Computed values

Crystal & Case & Theory & Remark & Result \\
\hline
a-In-Ga-O (cation ratio In:Ga = 1:1) & metal with a share of the trapped electrons at interstitial H (charge -1; with two electrons trapped on metals) & r2SCAN ΔSCF & not checked against measurements; a learned potential made the glass; some sites may ionize in a larger cell; some sites aren't minima in HSE06; most sites include a lasting rearrangement of the glass; most sites are probably less stable than at charge +1 & intersite spread in the chemical shift of the In 3d photoelectron binding energy (1σ, restricted to the 47 sites where that atom is In) 0.26 eV \\
amorphous In-Ga oxide (In:Ga = 1:2) & metal with a share of the trapped electrons at interstitial H (charge -1; with two electrons trapped on metals) & HSE06 ΔSCF on r2SCAN geometries & not checked against measurements; a learned potential made the glass; some sites may ionize in a larger cell; some sites aren't minima in HSE06; most sites include a lasting rearrangement of the glass; most sites are probably less stable than at charge +1 & intersite spread in the chemical shift of the In 3d photoelectron binding energy (1σ, restricted to the 40 sites where that atom is In) 0.28 eV \\
a-In-Zn-O (cation ratio In:Zn = 1:5) & metal with a share of the trapped electrons at an O vacancy holding one H (charge -1; with two electrons trapped on metals) & r2SCAN ΔSCF & not checked against measurements; a learned potential made the glass; most sites may ionize in a larger cell; some sites include a lasting rearrangement of the glass; most sites are probably less stable than at charge +1 & intersite spread in the chemical shift of the In 3d photoelectron binding energy (1σ, restricted to the 10 sites where that atom is In) 0.13 eV; intersite spread in the chemical shift of the Zn 2p photoelectron binding energy (1σ, restricted to the 22 sites where that atom is Zn) 0.34 eV \\